compound, symmetry, case, theory, remark, result
m-ZrO2, -, "substitutional titanium on the zirconium site (TiZr), μ_tot(q = +2) = 2 μB, μ_tot(q = +1) = 1 μB", DFT-HSE06, the same atoms are lower as another defect; such values missed their lab check, "effective phonon energy (charge +2, along the +2/+1 configuration coordinate) 35 meV; relaxation energy (charge +1, from the geometry of charge +2) 1.49 eV; Huang Rhys factor (charge +1, from the geometry of charge +2) 34; effective phonon energy (charge +1, along the +2/+1 configuration coordinate) 40 meV; emission width at 0 K (electron capture at charge +2) 0.61 eV"
c-In2O3, -, "hydrogen-oxygen pair (H_i–O_i), μ_tot(q = +2) = 1 μB, μ_tot(q = +1) = 0 μB, q = +1 in a metastable atomic configuration", DFT-HSE06, the pair isn't bound at some charges; such values missed their lab check, "effective phonon energy (charge +2, along the +2/+1 configuration coordinate) 32 meV; relaxation energy (charge +1, from the geometry of charge +2) 1.53 eV; Huang Rhys factor (charge +1, from the geometry of charge +2) 36; effective phonon energy (charge +1, along the +2/+1 configuration coordinate) 39 meV"
cubic Y2O3, #206, "substitutional aluminum on the yttrium site (AlY), 6-coordinate Y site, mean Y–O bond length 2.28 Å, spin-only moments 2 μB (charge +2) and 1 μB (charge +1)", DFT-r2SCAN, one charge would lose its carrier to a band; such values missed their lab check, "effective phonon energy (charge +2, along the +2/+1 configuration coordinate) 28 meV; relaxation energy (charge +1, from the geometry of charge +2) 0.72 eV; Huang Rhys factor (charge +1, from the geometry of charge +2) 17; effective phonon energy (charge +1, along the +2/+1 configuration coordinate) 33 meV; emission width at 0 K (electron capture at charge +2) 0.41 eV"